First-principles data

DFT-PBEsol run on Na2Se3(110) (space group Cmc21, No. 36), 17.3 Å thin film finished: ionization potential = 4.75 eV
DFT-PBE run on rock-salt LiF(001), 16.0 Å thin film finished: ionization potential = 7.48 eV [lab value: LiF (Fm-3m): ionisation energy = 12 eV (photoemission threshold, Eg + Ea)]
DFT-PBEsol run on alpha-AlNaO2(11-20), 7.2 Å thin film finished: ionization potential = 4.88 eV
DFT (LDA) run on BiSnSbTe4 (space group R3m, No. 160), isolated sheet, layer number N = 1 finished: ionization potential = 5.24 eV
DFT-PBE run on Be3MgO4(010) (space group Cm, No. 8), 4.3 Å thin film finished: ionization potential = 5.74 eV
DFT-r2SCAN run on BaCl2, (10-10) film, about 14 Å thick, with I for the outermost Cl finished: ionization potential = 6.67 eV
DFT-PBE run on RuTe2, (010) thin film, approx. thickness 13 Å, Se instead of the outermost Te finished: ionization potential = 4.83 eV
SCAN run on ZrO2, (100) thin film, approx. thickness 8 Å, Se instead of the outermost O finished: ionization potential = 6.74 eV
DFT-PBE run on Cd5Se3Te2(100) (space group Imm2, No. 44), 4.5 Å thin film finished: ionization potential = 5.61 eV
HSE06@PBE run on stishovite (SiO2), (110) surface plane, 5.9 Å thin film finished: ionization potential = 9.47 eV [lab value: SiO2 (amorphous): ionisation energy = 9.4 eV]
vdW-DF-cx run on SnGe(110) (space group F-43m, No. 216), slab thickness 10.8 Å, H-passivated finished: ionization potential = 4.49 eV
DFT-PBE run on CrMoO5S (space group Pm, No. 6), isolated sheet, layer number N = 1 (remark: doubtful) finished: ionization potential = 7.87 eV